formula  space group  case  functional  remark  result
amorphous In-Zn-O with In:Zn = 1:5  -  Zn atom (bonded to 4 O; 3.25 Å from the defect) at an O vacancy with one H 2.6 Å away (charge +1; as H on metal; the missing O was bonded to 1 In and 3 Zn; the metals nearest to the vacant site are Zn at 2.4 Å, Zn at 2.6 Å, Zn at 2.7 Å, In at 2.9 Å and Zn at 3.1 Å)  HSE06 on r2SCAN geometries  such values missed their lab check; a learned potential made the glass; includes a lasting rearrangement of the glass  ⁶⁷Zn quadrupolar coupling constant C_Q 26.5 MHz
wurtzite zinc monoxide  P6_3mc  H interstitial defect next to a N dopant on an O site (H_i–N_O), net spin 1 μB at charge +1 and 0 μB at charge 0, in a metastable form at charge +1  DD-r2SCAN  the carrier changes its orbital on the way; one vibration describes it poorly; from an extrapolated curve; such barriers missed their lab check, and real ones can be far lower  Marcus electron-capture barrier, q = +1 0.42 eV; hole capture barrier E_b (classical, CCD, initial charge state q = 0) 0.01 eV; activation barrier for capture of a hole at charge 0, Marcus model 0.02 eV
Pt(MeCp)Me3 adsorbed on hydroxylated β-Ga2O3(010), with 5.8 terminal OH and 5.8 bridging OH per nm²  -  coverage 0.73 per nm², intact  ωB97M-V//r2SCAN+rVV10  not checked against measurements  E_ads (negative for stable adsorption) -0.99 eV
baddeleyite-type hafnium(IV) oxide  -  Nb dopant on a Hf site next to a F dopant on an O site (Nb_Hf–F_O), charge -1, spin 1/2, on the O site with 3 Hf at a mean 2.08 Å, about C1 symmetry, nucleus: Hf with 7 O at 2.04 to 2.29 Å, 3.31 Å from the atom with the most spin  PBEsol on HSE06 geometries  hardly checked against measurements for such a metal; this charge is never the stable one; the isotropic part lacks core polarization  isotropic component of the ¹⁷⁷Hf hyperfine tensor 9.52 MHz; ¹⁷⁷Hf anisotropic hyperfine parameter b (A∥ = a + 2b) 0.38 MHz
the gas-phase abstraction Ti(CH3)Cl3 + SiH3 → Ti(CH3)Cl2 + SiH3Cl  -  -  PBE0-D3(BJ)//ωB97X-D3(BJ)  the same calculation in ωB97M-V missed its lab check on activation energies  enthalpy of activation at 298 K (doublet pathway, from separated reactants) -15.5 kJ/mol
ZrF4 in the amorphous phase  -  top Zr atom (originally bonded to 6 F) carrying 2 C2H5 (the surface has 2 F fewer), 1.39 nm² cell  r2SCAN+rVV10  one site of one small amorphous model  atomic charge of Zr from Bader analysis 2.49 e; total Bader charge on the ligands -0.86 e; Δz of the Zr atom (positive outward) 0.17 angstrom; minimum Zr-surface bond length 2.16 angstrom; N_b(Zr–surface), remaining 5
BN  F-43m  Ga migration by the interstitial mechanism, path: the lowest for long-range travel, charge +1  r2SCAN  a rival form or path lies close; not checked against measurements  migration volume (positive if pressure raises the barrier) 0.2 Å^3; rate of change of the diffusion barrier with equibiaxial tensile strain in the (001) plane, lowest value over orientations -70 meV/%; strain derivative of the migration barrier for biaxial strain in the (001) plane (tensile positive), maximum over orientations 106 meV/%; minimum strain derivative of the migration barrier over orientations, uniaxial stress along [110] (tensile strain positive) -311 meV/%; (∂E_m/∂ε)_max over orientations, uniaxial stress along [110], tension positive 252 meV/%
a-InGaZnO4 (cooling rate 3 K/ps)  -  O atom (bonded to 1 Ga and 2 Zn; to 1 Ga and 3 Zn without the defect; 2.46 Å from the defect) at an O vacancy (charge 0; the missing O was bonded to 2 In and 2 Zn; nearest metals In at 1.9 Å, In at 1.9 Å, Zn at 2.2 Å, Zn at 2.3 Å and Ga at 3.4 Å)  LAK on r2SCAN geometries  such values missed their lab check; a learned potential made the glass  C_Q(¹⁷O) 5.02 MHz
a parallel bilayer of MgBr2 on SnSe2 in AbC AbC stacking  -  sites lettered from the bottom, anions in capitals, strained to a common lattice  r2SCAN+rVV10  not checked against measurements  valence band maximum at 0.25 of the way from Γ to M relative to the upper vacuum level -6.224 eV; share of the VBM partial charge density in layer 1 from the bottom 100 %; share of the VBM partial charge density in layer 2 from the bottom 0.00 %; CBM at M vs. vacuum (top surface) -5.108 eV; wavefunction weight on layer 1 from the bottom at the conduction band edge E_c 99 %; wavefunction weight on layer 2 from the bottom at the conduction band edge E_c 1 %
Cl on O's site in amorphous Ga-Zn oxide (Ga:Zn = 5:1)  -  at an O site originally bonded to Ga at 1.79 Å, Ga at 1.88 Å, Ga at 1.91 Å, Fermi level at the conduction band minimum, against ½Cl2 and ½O2  HSE06 (relaxed in HSE06)  a learned potential made the glass; not checked against measurements; one site in one model; the ion has left its site, so it's more like an interstitial near a neutral vacancy  E_form, charge state -1 2.03 eV
the product complex of the gas-phase protolysis Nb(CH3O)5 + HCl → Nb(CH3O)4Cl + CH3OH  -  singlet  PBE0-D3(BJ)//ωB97X-D3(BJ)  not checked against measurements  298 K enthalpy referenced to the isolated reactants -97.6 kJ/mol
α-cristobalite SiO2(101) with 4.9 Si-CH3 per nm²  -  etch step (*O)3Si(CH3) + HCl(g) → (*O)2SiCl(CH3) + *OH (HCl breaking the Si-O back bond), 1.63 nm² cell  HSE06-D3(BJ)//r2SCAN+rVV10  not checked against measurements  pre-reaction adsorption energy (negative = favorable) -0.33 eV; E_rxn (product minus isolated reactants) 0.66 eV; E(product) − E(separated reactants) at the best site found 0.11 eV
one V adatom on free-standing monolayer 1H-MoS2 with one Mo replaced by Re  -  at the transition state for passing through  r2SCAN+rVV10  -  vertical distance from the sheet midplane 0.00 angstrom; atoms-in-molecules (AIM) charge on V 1.20 e; local magnetic moment on the V atom from Hirshfeld partitioning 0.00 μB; total magnetisation 0.0 μB; minimum V–Re separation 2.26 angstrom; minimum V–Mo separation 2.33 angstrom
diamond-cubic germanium  -  C interstitial defect (C_i), at the measured lattice, charge +1, spin 1/2, about C2v symmetry, nucleus: Ge with 1 C at 1.86 Å and 2 Ge at 2.39 Å, 1.86 Å from the atom with the most spin  PBEsol on HSE06 geometries  -  spin density integrated over the atom's Voronoi cell 0.007 electrons
OH on I/Mo(110) at an I precoverage of 6.2 atoms/nm²  -  1.12 nm² cell  RPBE//rev-vdW-DF2  the same calculation in rev-vdW-DF2 missed its lab check on clean surfaces  formation energy with H2O(g) and H2(g) as reference states -0.40 eV; weakening of adsorption relative to the clean surface (positive if weaker) 0.48 eV
amorphous In-Ga-O with In:Ga = 1:2  -  O atom (bonded to 1 In and 2 Ga; 3.42 Å from the defect) at interstitial H (charge -1; as H on metal; nearest metals In at 1.8 Å, Ga at 2.3 Å, Ga at 2.5 Å, In at 3.0 Å and In at 3.1 Å)  LAK on r2SCAN geometries  such values missed their lab check; a learned potential made the glass; usually not the lowest form at this charge  C_Q(¹⁷O) 5.64 MHz